Calculated properties

Q: What does r²SCAN give for In<sub>2</sub>Ti<sub>3</sub>S<sub>6</sub> (P-1)?
A: The per-atom electron population of the occupied In(5s) states is 1.7, the occupied In 5s band center relative to the Fermi level is -4.06 eV, the per-atom electron population of the occupied In(5p) states is 1.1, the per-atom electron population of the occupied Ti(3d) states is 2.7, the occupied Ti 3d band center relative to the Fermi level is -3.24 eV and the per-atom electron population of the occupied S(3p) states is 4.7.

Q: What does r²SCAN give for WC-type ZrS?
A: The per-atom electron population of the occupied Zr(4d) states is 3.1, the occupied Zr 4d band center relative to the Fermi level is -3.15 eV, the per-atom electron population of the occupied S(3p) states is 4.5 and the occupied S 3p band center relative to the Fermi level is -5.42 eV.

Q: What does r²SCAN give for CaLaAgZn (F-43m)?
A: The per-atom electron population of the occupied Zn(3d) states is 10 and the occupied Zn 3d band center relative to the Fermi level is -7.16 eV.

Task: estimate the r²SCAN result for Zr2AuGa2 (C2/m).
Answer: per-atom electron population of the occupied Zr(4d) states 3.0, occupied Zr 4d band center relative to the Fermi level -1.79 eV, per-atom electron population of the occupied Au(5d) states 9.4, occupied Au 5d band center relative to the Fermi level -5.48 eV, per-atom electron population of the occupied Ga(4s) states 1.1 and occupied Ga 4s band center relative to the Fermi level -6.91 eV

Task: estimate the r²SCAN result for Ba<sub>3</sub>BiO<sub>6</sub> (P2<sub>1</sub>/c).
Answer: per-atom electron population of the occupied O(2p) states 5.1 and occupied O 2p band center relative to the Fermi level -1.25 eV

Q: What does r2SCAN+U give for V<sub>3</sub>O<sub>5</sub>F (P2/m)?
A: The per-atom electron population of the occupied V(3d) states is 3.0, the centre of gravity of the occupied V 3d states with respect to the top of the valence band is -3.31 eV, the per-atom electron population of the occupied O(2p) states is 4.9, the centre of gravity of the occupied O 2p states with respect to the top of the valence band is -4.28 eV, the per-atom electron population of the occupied F(2p) states is 5.6 and the centre of gravity of the occupied F 2p states with respect to the top of the valence band is -5.82 eV.

Q: What does r2SCAN+rVV10 give for Y5SnSe4 (I4/m)?
A: The per-atom electron population of the occupied Y(4d) states is 2.1, the per-atom electron population of the occupied Sn(5s) states is 1.3, the occupied Sn 5s band center relative to the Fermi level is -7.96 eV, the per-atom electron population of the occupied Sn(5p) states is 3.2, the occupied Sn 5p band center relative to the Fermi level is -2.19 eV and the per-atom electron population of the occupied Se(4p) states is 4.6.

Q: What does r²SCAN give for NaC<sub>2</sub>O<sub>3</sub>N<sub>2</sub>H<sub>3</sub> (P2<sub>1</sub>/m)?
A: The per-atom electron population of the occupied C(2p) states is 2.8, the centre of gravity of the occupied C 2p states with respect to the top of the valence band is -5.87 eV, the per-atom electron population of the occupied O(2p) states is 4.6, the centre of gravity of the occupied O 2p states with respect to the top of the valence band is -4.26 eV, the per-atom electron population of the occupied N(2p) states is 2.7 and the centre of gravity of the occupied N 2p states with respect to the top of the valence band is -6.05 eV.

Task: estimate the r²SCAN result for V<sub>6</sub>Cr<sub>5</sub>Co (Immm).
Answer: per-atom electron population of the occupied V(3d) states 3.9, occupied V 3d band center relative to the Fermi level -1.76 eV, per-atom electron population of the occupied Cr(3d) states 5.2, occupied Cr 3d band center relative to the Fermi level -1.69 eV, per-atom electron population of the occupied Co(3d) states 7.8 and occupied Co 3d band center relative to the Fermi level -2.63 eV

Q: What does r²SCAN give for VRuSi (Ima2)?
A: The per-atom electron population of the occupied V(3d) states is 3.9, the occupied V 3d band center relative to the Fermi level is -2.05 eV, the per-atom electron population of the occupied Ru(4d) states is 7.4, the occupied Ru 4d band center relative to the Fermi level is -3.11 eV, the per-atom electron population of the occupied Si(3p) states is 2.9 and the occupied Si 3p band center relative to the Fermi level is -4.07 eV.

Task: estimate the r2SCAN+rVV10 result for RhRuTe<sub>6</sub> (P-1).
Answer: per-atom electron population of the occupied Rh(4d) states 8.3, occupied Rh 4d band center relative to the Fermi level -3.03 eV, per-atom electron population of the occupied Ru(4d) states 7.5, occupied Ru 4d band center relative to the Fermi level -2.41 eV, per-atom electron population of the occupied Te(5s) states 1.9 and occupied Te 5s band center relative to the Fermi level -11.61 eV

Task: estimate the r²SCAN result for Ba<sub>4</sub>YbRu<sub>3</sub>O<sub>12</sub> (Cm).
Answer: per-atom electron population of the occupied Ru(4d) states 5.8, centre of gravity of the occupied Ru 4d states with respect to the top of the valence band -4.37 eV, per-atom electron population of the occupied O(2p) states 5.0 and centre of gravity of the occupied O 2p states with respect to the top of the valence band -3.74 eV